First-principles data

Compound	Space group	Case	Functional	Remark	Result	experimental value
Ge2Bi2Se5	Cm	-	DFT-HSE06	-	calculated lowest direct bandgap 0.756 eV; direction-averaged hole mass mh (harmonic mean) 0.417 m0	-
RbPO3	P21/c	(001) surface, 12.0 Å film	DFT-PBEsol	-	calculated lowest direct bandgap 5.073 eV	-
InAl3P2As2	R3m	(11-20) surface, 10.0 Å film	HSE12+SOC	-	calculated lowest direct bandgap 2.131 eV	-
RhNiP(100) surface	P4/nmm	5.2 Å film	DFT (LDA)	doubtful: the gap is so narrow that the bands may be crossed or inverted	calculated lowest direct bandgap 0.043 eV	-
RbCl2	I4/mmm	-	HISS	-	calculated lowest direct bandgap 4.891 eV	-
ScBiSe3(010) surface	P21/m	3.9 Å film	DFT-HSE06	-	calculated lowest direct bandgap 2.593 eV	-
ordered MgSe0.5Te0.5(11-20) surface	R-3m	6.0 Å film	DFT-HSE06	-	calculated lowest direct bandgap 0.617 eV	-
SbTeBr	P3m1	two-dimensional structure, 2 layers	HSE06+D3(BJ)	-	calculated lowest direct bandgap 1.226 eV; direction-averaged hole mass mh (harmonic mean) 0.843 m0	-
Cd2SnO4 (cadmium stannate)	C2/m	(010) surface, 8.2 Å film	DFT-HSE06	-	calculated lowest direct bandgap 2.230 eV	-
Pb2SnS3	-	(100) film, about 8 Å thick ({110} on the underlying cubic axes), with Cd for the outermost Pb	vdW-DF3-opt1	-	calculated lowest direct bandgap 0.898 eV	-
KAuBr3	-	(100) slab, about 11 Å thick (on the ordered crystal's own axes), with I for the outermost Br	DFT-HSE06	-	calculated lowest direct bandgap 0.988 eV	-
Rb2PdI6	I4/m	-	DFT (LDA)	doubtful: the gap is so narrow that the bands may be crossed or inverted	calculated lowest direct bandgap 0.115 eV	-
YAgS2	P2/m	-	DFT-r2SCAN	-	calculated lowest direct bandgap 2.402 eV	-
ordered K0.5Li0.5CuCl2(100) surface	I222	12.7 Å film	HISS	-	calculated lowest direct bandgap 4.745 eV	-
ScInZnSe3	P21/m	-	DFT-HSE06	-	calculated lowest direct bandgap 2.070 eV	-
CdSnZn2Te4(100) surface	I-4	9.8 Å film	HISS+SOC	-	calculated lowest direct bandgap 1.430 eV	-
LaCN2F	P21/m	(110) surface, 6.3 Å film	HISS	doubtful: the cells may differ in a second way, such as a distortion that only some of them made, so their differences needn't come from the stated change	calculated lowest direct bandgap 5.445 eV	-
ordered ZnSe0.4Te0.6(100) surface	Imm2	8.3 Å film	HSE12+SOC	-	calculated lowest direct bandgap 2.876 eV	-
Li2ZrF6	P-31m	(10-10) surface, 12.9 Å film	DFT-HSE06	-	calculated lowest direct bandgap 9.064 eV	-
Mg2CdZnSe4	I-42m	(100) surface, 8.9 Å film	HISS	-	calculated lowest direct bandgap 1.506 eV	-
In2Ga2N3As(11-20) surface	R3m	8.9 Å film	DFT-HSE06	-	calculated lowest direct bandgap 0.521 eV	-
ordered Sn0.5Ge0.5In2Te4	C2/m	two-dimensional structure, 2 layers	rVV10	doubtful: the gap is so narrow that the bands may be crossed or inverted	calculated lowest direct bandgap 0.279 eV	-
rock salt gallium nitride(110) surface	-	7.5 Å film	HSE12	-	calculated lowest direct bandgap 0.792 eV	bulk GaN (P63mc): band gap = 3.36 eV (300 K, direct)
YCuSTe(010) surface	P21/c	11.0 Å film	DFT-HSE06	-	calculated lowest direct bandgap 1.115 eV	-
ScSe2	P-1	sheet, 2 layers	vdW-DF3-opt2	-	calculated lowest direct bandgap 1.647 eV	-
RbNa2H3	Immm	(100) surface, 7.6 Å film	N12-SX	-	calculated lowest direct bandgap 3.324 eV	-
CaMgSb2(100) surface	Pmmn	8.7 Å film	HISS	-	calculated lowest direct bandgap 0.617 eV	-
AuSbS2	P-1	-	MGGAC	-	calculated lowest direct bandgap 1.830 eV	-
Ag2CdSiS3Se	Cm	-	MS0	-	calculated lowest direct bandgap 1.379 eV	-
Pb2CdSTe2	P-3m1	-	HSEsol	-	calculated lowest direct bandgap 1.163 eV	-
K3InBr4(100) surface	I4/mmm	9.8 Å film	DFT-HSE06	-	calculated lowest direct bandgap 3.481 eV	-
orthorhombic ZnSnN2	Pna21	-	LAK	-	calculated lowest direct bandgap 0.884 eV	-